Q: What does r2SCAN+rVV10 give for Ca-Zr co-doped wurtzite AlN with 8.33% Ca and 8.33% Zr on the cation sites ((0001) film, -1% epitaxial strain, one Al₄₀Ca₄Zr₄N₄₈ SQS supercell)?
A: The density (ρ) is 3.548 g/cm^3, the effective polar phonon frequency normal to the c axis is 622 cm^-1 and the effective polar phonon frequency along the c axis is 548 cm^-1.

Q: What does r2SCAN give for an O atom (bonded to 1 Ga and 2 Zn; 3.14 Å from the defect) at an O vacancy holding one H (charge +1; as H on metal; the missing O was bonded to 2 Ga and 1 Zn; nearest metals Ga at 1.8 Å, Ga at 2.1 Å, Ga at 3.2 Å, Zn at 3.4 Å and Zn at 3.4 Å) in amorphous In-Ga-Zn-O (In:Ga:Zn = 1:1:2) (remark: such values missed their lab check; a learned potential made the glass; includes a lasting rearrangement of the glass)?
A: The ¹⁷O C_Q is 5.94 MHz and the electric field gradient asymmetry parameter is 0.82.

Task: estimate the r2SCAN result for an O atom (neighbours Ga at 1.82 Å (which has 4 O), Zn at 1.87 Å (4 O), Zn at 1.90 Å (4 O); 2.68 Å from the defect) at interstitial H (charge -1; as H on metal; nearest metals Zn at 1.6 Å, Zn at 1.6 Å, In at 2.7 Å, Zn at 3.1 Å and Zn at 3.2 Å) in amorphous In-Ga-Zn oxide (In:Ga:Zn = 1:3:6) (remark: such values missed their lab check; a learned potential made the glass; usually not the lowest form at this charge; includes a lasting rearrangement of the glass).
Answer: ¹⁷O C_Q 4.67 MHz and electric field gradient asymmetry parameter 0.30

Q: What does ωB97M-V//r2SCAN+rVV10 with a CCSD(T) cluster correction give for the reaction PH3(g) → PH2* + H* (dissociative adsorption; PH2 goes to the Si atom and H to the Ge atom) at the two atoms of one dimer (bare Si and bare Ge) on otherwise H-covered Si(001)-2×1 (2.36 nm² cell) (remark: not checked against measurements)?
A: The binding energy before reaction (negative if bound) is -1.13 eV and the energy change on going from the separated reactants to the product is -2.17 eV.